DFT results

At the LAK on r²SCAN geometries level, a Zn atom (bonded to 4 O; 3.71 Å from the defect) at an O vacancy (charge +2; the missing O was bonded to 1 Ga and 3 Zn; nearest metals Zn at 2.3 Å, Zn at 2.5 Å, Zn at 2.6 Å, Ga at 2.8 Å and Zn at 3.2 Å) in amorphous InGaZnO_x (In/Ga/Zn molar ratio 1/3/6) (remark: such values missed their lab check; a learned potential made the glass; includes a lasting rearrangement of the glass) shows an electric quadrupole interaction constant C_Q(⁶⁷Zn) of -17.5 MHz.